First-principles data

Crystal & System & Theory & Remark & Result \\
\hline
w-AlN:Sc with Sc at 50% of cation sites, filling adjacent (0001) cation layers successively & Al$_{24}$Sc$_{24}$N$_{48}$ cell at its equilibrium lattice parameters & r2SCAN+rVV10 & - & average QTAIM atomic charge of Sc 1.85 e; average QTAIM atomic charge of Al 2.48 e; average QTAIM atomic charge of N -2.17 e \\
non-polar orthorhombic (Pbcn) HfO2 with Sc on 12.5% of the cation sites and Ta on 12.5% of the cation sites & stress-free, one quasi-random Hf24Sc4Ta4O64 cell & r2SCAN+rVV10 & - & average QTAIM atomic charge of Sc 2.14 e; average QTAIM atomic charge of Hf 2.74 e; average QTAIM atomic charge of Ta 3.05 e; average QTAIM atomic charge of O -1.35 e \\
antipolar Pbca-ZrO$_2$ with 6.25% of the host cations replaced by scandium and 1.56% of the oxygen sites left vacant to compensate & σ = 0, single SQS configuration, Zr$_{30}$Sc$_2$O$_{63}$ & r2SCAN+rVV10 & - & average QTAIM atomic charge of Sc 2.11 e; average QTAIM atomic charge of Zr 2.69 e; average QTAIM atomic charge of O -1.35 e \\
Sc/Ta co-substituted Hf$_{0.5}$Zr$_{0.5}$O$_2$ (monoclinic, P21/c) with cation fractions of 12.5% and 12.5%, respectively & σ = 0, single SQS configuration, Hf$_{12}$Zr$_{12}$Sc$_4$Ta$_4$O$_{64}$ & r2SCAN+rVV10 & - & average QTAIM atomic charge of Sc 2.12 e; average QTAIM atomic charge of Hf 2.72 e; average QTAIM atomic charge of Zr 2.68 e; average QTAIM atomic charge of Ta 3.04 e; average QTAIM atomic charge of O -1.34 e \\
Ti-doped zinc-blende Al$_{0.67}$Sc$_{0.33}$N (18.8% of cation sites) with 6.25% compensating cation vacancies & σ = 0, single SQS configuration, Al$_{20}$Sc$_{16}$Ti$_9$N$_{48}$ & r2SCAN+rVV10 & - & average QTAIM atomic charge of Sc 1.89 e; average QTAIM atomic charge of Al 2.48 e; average QTAIM atomic charge of Ti 1.99 e; average QTAIM atomic charge of N -2.04 e \\
monoclinic P21/c Hf$_{0.5}$Zr$_{0.5}$O$_2$ with 6.25% cation-site Sc doping and 1.56% of O sites vacant for charge compensation & Hf$_{15}$Zr$_{15}$Sc$_2$O$_{63}$ SQS supercell, one configuration, matched to the polar phase's (111) plane at 0% biaxial strain, own lowest-energy orientation & r2SCAN+rVV10 & the monoclinic phase is strongly distorted & average QTAIM atomic charge of Sc 2.12 e; average QTAIM atomic charge of Hf 2.73 e; average QTAIM atomic charge of Zr 2.69 e; average QTAIM atomic charge of O -1.36 e \\
HfO$_2$:Sc,F (antipolar Pbca, Sc = 12.5% of cations, F = 6.25% of anions) & σ = 0, single SQS configuration, Hf$_{28}$Sc$_4$O$_{60}$F$_4$ & r2SCAN+rVV10 & - & average QTAIM atomic charge of Sc 2.14 e; average QTAIM atomic charge of Hf 2.73 e; average QTAIM atomic charge of O -1.36 e; average QTAIM atomic charge of F -0.82 e \\
Hf$_{0.5}$Zr$_{0.5}$O$_2$:Sc,F (antipolar Pbca, Sc = 6.25% of cations, F = 3.12% of anions) & σ = 0, single SQS configuration, Hf$_{15}$Zr$_{15}$Sc$_2$O$_{62}$F$_2$ & r2SCAN+rVV10 & - & average QTAIM atomic charge of Sc 2.14 e; average QTAIM atomic charge of Hf 2.73 e; average QTAIM atomic charge of Zr 2.69 e; average QTAIM atomic charge of O -1.35 e; average QTAIM atomic charge of F -0.82 e \\
polar orthorhombic ZrO$_2$ (space group Pca2_1) with 3.12% of the cations replaced by Sc and 3.12% by Ta & σ = 0, single SQS configuration, Zr$_{30}$ScTaO$_{64}$ & r2SCAN+rVV10 & - & average QTAIM atomic charge of Sc 2.14 e; average QTAIM atomic charge of Zr 2.69 e; average QTAIM atomic charge of Ta 3.04 e; average QTAIM atomic charge of O -1.34 e \\
polar orthorhombic (Pca21) HfO2 with Sc on 6.25% of the cation sites and compensating vacancies on 1.56% of the O sites & (111) film at 0% biaxial strain, one quasi-random Hf30Sc2O63 cell & r2SCAN+rVV10 & - & average QTAIM atomic charge of Sc 2.12 e; average QTAIM atomic charge of Hf 2.73 e; average QTAIM atomic charge of O -1.37 e \\
layered hexagonal polymorph of GaN (kept unbuckled) with scandium on 33.3% of all metal sites (those of one basal plane filled before the adjacent plane is started) & Ga$_{32}$Sc$_{16}$N$_{48}$ cell at its equilibrium lattice parameters & r2SCAN+rVV10 & - & average QTAIM atomic charge of Sc 1.89 e; average QTAIM atomic charge of Ga 1.68 e; average QTAIM atomic charge of N -1.75 e \\
ZrO$_2$:Sc (Pca2₁, 6.25% cation-site substitution, 1.56% of O sites vacant for charge balance) & (001) film, in-plane biaxial strain +3%, a single quasi-random Zr$_{30}$Sc$_2$O$_{63}$ configuration & r2SCAN+rVV10 & - & average QTAIM atomic charge of Sc 2.12 e; average QTAIM atomic charge of Zr 2.69 e; average QTAIM atomic charge of O -1.35 e \\
tetragonal (P42/nmc) HfO$_2$:Sc with Sc at a cation-site fraction of 12.5% and compensating V_O at an O-site fraction of 3.12% & Hf$_{28}$Sc$_4$O$_{62}$ SQS supercell, one configuration, matched to the polar phase's (111) plane at +2% biaxial strain, own lowest-energy orientation & r2SCAN+rVV10 & the tetragonal cell is distorted, and is tetragonal only on average & average QTAIM atomic charge of Sc 2.12 e; average QTAIM atomic charge of Hf 2.73 e; average QTAIM atomic charge of O -1.37 e \\
Sc/V co-substituted ZrO$_2$ (monoclinic, P21/c) with cation fractions of 9.38% and 9.38%, respectively & σ = 0, single SQS configuration, Zr$_{26}$Sc$_3$V$_3$O$_{64}$ & r2SCAN+rVV10 & - & average QTAIM atomic charge of Sc 2.12 e; average QTAIM atomic charge of Zr 2.68 e; average QTAIM atomic charge of V 2.36 e; average QTAIM atomic charge of O -1.30 e \\
wurtzite GaN with Sc on 50% of the cation sites, with the dopants confined to every second basal plane & stress-free, Ga24Sc24N48 cell & r2SCAN+rVV10 & - & average QTAIM atomic charge of Sc 1.88 e; average QTAIM atomic charge of Ga 1.61 e; average QTAIM atomic charge of N -1.75 e \\